AlInP2 in P-4m2, No. 115, F on the P site by HSE06 → distance from the F atom to its nearest neighbour, Al (charge +2) 1.77 Å, displacement of the F atom from the lattice site (charge +2) 0.76 Å, distance from the F atom to its nearest neighbour, Al (charge 0) 1.90 Å, displacement of the F atom from the lattice site (charge 0) 1.18 Å, distance from the F atom to its nearest neighbour, Al (charge -2) 1.70 Å, displacement of the F atom from the lattice site (charge -2) 1.14 Å